amorphous Ta0.7P0.3O2.5 on InGaSb2 was studied in r2SCAN (remark: a learned potential made the glass; this method failed its lab check), where its insulator density equals 5.096 g/cm³ and its insulator's optical permittivity equals 3.186. Within r2SCAN+rVV10, a film of tetragonal BaZrN2(001) on cubic BaZrO3(100) is found to have a work of separation of 2.95 J/m², a shortest distance across of 2.19 Å and an interface dipole of -2.00 eV. a film of hexagonal Ti(10-10) on tetragonal AcOCl(001) was studied in r2SCAN+rVV10, where its shortest distance across equals 2.56 Å and its interface dipole equals 1.01 eV. the BaTiO3–Y0.5La0.5ScO3 heterointerface, (001) orientation, at the in-plane lattice constant of SrTiO3 was studied in a dielectric-dependent hybrid + spin-orbit coupling (remark: this method failed a lab check: barrier for electrons), where its electron barrier from the first layer into the second equals 3.069 eV.